compound, space group, method, result
ZnSi2Se, R3m, DFT-r2SCAN, crystal density 3.89 g/cm^3; E_compound − E_competing phases 133 meV per atom; atomisation energy per atom 3.63 eV/atom
FeOs2GaAlSi3, P-1, DFT-r2SCAN, crystal density 9.44 g/cm^3; E_compound − E_competing phases 77 meV per atom; atomisation energy per atom 5.52 eV/atom
BaCdTe2, Pnma, r2SCAN+rVV10, crystal density 5.70 g/cm^3; E_compound − E_competing phases 42 meV per atom; atomisation energy per atom 3.42 eV/atom
NdCrOSeS, C2/m, DFT-r2SCAN, crystal density 6.07 g/cm^3; E_compound − E_competing phases 9 meV per atom
Ir3B, R-3c, DFT-r2SCAN, crystal density 18.93 g/cm^3; E_compound − E_competing phases 272 meV per atom; atomisation energy per atom 6.77 eV/atom; density of states at the Fermi level 0.86 per eV per atom
Sc4Ru2ZnAl, P4/mmm, DFT-r2SCAN, crystal density 5.65 g/cm^3; E_compound − E_competing phases 53 meV per atom; atomisation energy per atom 4.76 eV/atom; density of states at the Fermi level 0.56 per eV per atom
ordered K0.5Na0.5MgHF2, Cmmm, r2SCAN+rVV10, crystal density 2.64 g/cm^3; E_compound − E_competing phases 38 meV per atom; atomisation energy per atom 3.86 eV/atom
CsYAgTe3, Cmcm, optB86b-vdW, crystal density 5.66 g/cm^3; E_compound − E_competing phases 35 meV per atom; density of states at the Fermi level 0.48 per eV per atom